Computed values

We ran r²SCAN on Nb₂VAl (space group P4₂/mmc, tetragonal) and found that its volume is 16.6 Å³ per atom.
We ran r²SCAN+U on NiMoO4 (space group Cmcm) and found that its density ρ is 4.77 g/cc and its decomposition energy (negative if stable) is 10 meV atom⁻¹.
When Ba₂FeWO₆ (space group P4mm, tetragonal) is calculated with HSE06, the formation energy per atom is -2.49 eV atom⁻¹.
When NaBa2CuO4 (space group I4/mmm) is calculated with PBE, the formation energy per atom is -1.80 eV atom⁻¹.